| crystal | system | method | remark | energy of the transition state with respect to the separated reactants [eV] | activation energy Ea referenced to the adsorbed state [eV] | final-state energy with products adsorbed, relative to reactants at infinite separation [eV] | ΔEr for non-interacting reactants going to non-interacting products [eV] |
|---|---|---|---|---|---|---|---|
| amorphous Si3N4, surface groups: 4.3 NH2/nm² + 4.3 NH/nm² | reaction N-H* + MoO2Cl2 → N-MoO2Cl* + HCl at a full inhibitor layer of pinacolborane (bound by HBpin + H* → BC6H12O2* + H2; 1.7 per nm²), less one molecule per cell,, 1.16 nm² cell | rev-vdW-DF2//r²SCAN+rVV10 | not checked against measurements; its edge-sharing tetrahedra may be unusually reactive; one patch of a glass that a learned potential made; the slab has a lower form | -0.08 | 1.20 | -0.46 | -0.01 |